Q: What does HSE give for a Zr dopant on a Hf site complexed with interstitial N (Zr_Hf–N_i) in monoclinic HfO2 in P2_1/c (charge +2, spin 1/2, about C1 symmetry, nucleus: Hf with 7 O at 2.03 to 2.43 Å, 3.28 Å from the atom with the most spin)?
A: The integrated spin magnetization in the atom's Voronoi volume is 0.007 electrons, the p contribution to the site's PAW-sphere spin magnetisation is 0.001 electrons and the Nd↑ − Nd↓ in the atom's PAW sphere is 0.005 electrons.

Task: estimate the HSE result for a Sc dopant on a Si site complexed with the C vacancy (Sc_Si–V_C) in 4H-SiC in P6_3mc (4H polytype, charge 0, spin 1/2, on the hexagonal site of C and the quasi-cubic site of Si, about Cs symmetry, nucleus: Si with 4 C at 1.88 to 1.91 Å, 3.0 Å from the atom with the most spin).
Answer: integrated spin magnetization in the atom's Voronoi volume 0.023 electrons, s-projected spin magnetization within the atom's PAW sphere 0.003 electrons, p contribution to the site's PAW-sphere spin magnetisation 0.008 electrons and Nd↑ − Nd↓ in the atom's PAW sphere 0.004 electrons